Compound	Case	Theory	Remark	Result
Cs + La system (two neutral atoms in free space)	lowest electronic state found, relative to the separate atoms	scalar-relativistic Hartree-Fock	not checked against measurements	interatomic potential at 2.4 Å 4.891 eV; interatomic potential at 2.6 Å 2.790 eV; interatomic potential at 2.8 Å 1.647 eV; interatomic potential at 3 Å 0.999 eV; interatomic potential at 3.25 Å 0.527 eV
W (110), bare	H2O adsorbed on a full inhibitor layer of butanal (bound by butanal → C4H7O* + ½ H2; 4.0 per nm²), 1.48 nm² cell, gas at 10 Pa	transition-state theory on r2SCAN+rVV10	this method missed its lab check on layers' densities and losses	log10 of the fractional coverage of physisorbed or chemisorbed intact molecules in equilibrium with the gas at 250 °C, not counting reactions -5.6
amorphous InGaZnO$_{4}$ surface with an OH density of 6.9 nm⁻²	reaction O-SiHCl2* + H2O → O-SiHCl(OH)* + HCl (co-reactant's ligand exchange; following O-H* + SiHCl3 → O-SiHCl2* + HCl; the grafted Si is bonded to one O of the surface), 1.16 nm² cell	r2SCAN+rVV10	one patch of a glass that a learned potential made; the saddle covers only part of the step	transition-state Bader charge of the reacting Si atom 3.09 e; transition-state Bader charge of the reacting Cl atom -0.73 e; transition-state Bader charge of the reacting O atom -1.29 e; transition-state Bader charge of the reacting H atom 0.62 e
removal of one oxygen atom from an isolated CHF$_{2}$O molecule to leave CHF$_{2}$	parent molecule: difluoromethoxy radical	PBE0-D3(BJ)//ωB97X-D3(BJ)	not checked against measurements	0 K bond dissociation energy 4.26 eV
bare monoclinic HfO$_{2}$($\bar{1}$11) slab	one impact of a neutral 5 eV F atom, incident along the normal, on a line that passes 0.80 Å from O 1.2 Å below the top and 1.59 Å from Hf 1.2 Å below the top, slab at 0 K, depths below the host's highest atom, negative above it	r2SCAN molecular dynamics	the total energy wasn't well conserved; one trajectory, not a mean	ΔPE at 1.2 fs -0.24 eV; ΔPE at 9.8 fs -0.44 eV; ΔPE at 18.2 fs -0.73 eV; ΔPE at 26.6 fs -0.69 eV; ΔPE at 35.6 fs 0.99 eV; ΔPE at 41.1 fs 1.98 eV
β-Si3N4(0001) with 6.0 NH2 and 6.0 NH per nm²	band of the C-H stretch of CH bonded to two C and Hf (8 modes per cell) at the reacting site after the step N-H* + Hf(MeCp)2Me(OMe) → N-Hf(MeCp)2(OMe)* + CH4, 1.5 nm² cell	r2SCAN+rVV10	such values missed their lab check in r2SCAN+rVV10; the product may have lower forms	intensity-weighted average harmonic wavenumber 3223 cm⁻¹; anharmonic frequency (Morse estimate) 3098 cm⁻¹; harmonic wavenumber after deuteration (H → D) 2388 cm⁻¹
the gas-phase dissociative electron attachment e⁻ + ZrCpF3 → ZrCpF2 + F⁻	-	ωB97M-V//ωB97X-D3(BJ)	not checked against measurements	E$_{th}$ (thermochemical, 0 K) 3.10 eV
4H-SiC (space group P6₃mc) in which Te replaces 2.08% of the Si atoms (1.0×10²¹ cm⁻³)	periodic array of neutral dopants, site beside 4 C (hexagonal), at the undoped r2SCAN lattice, site symmetry 3m, no spin-orbit coupling	HSE06 on r2SCAN geometries	not checked against measurements; another form is close in energy, and other methods may prefer it; the conduction band edge is ill-defined	ΔE of the lowest split CBM level (doped minus undoped) -1.413 eV; spectral weight of the lowest level formed by splitting of the conduction band edge E$_{c}$ 10 %; energy shift on doping of the second-lowest component of the split conduction band minimum -0.053 eV; spectral weight of the second-lowest CBM-derived level 64 %; doping-induced shift of the third-lowest sublevel of the split conduction band edge 0.030 eV; spectral weight of the third-lowest level into which the conduction band edge splits 18 %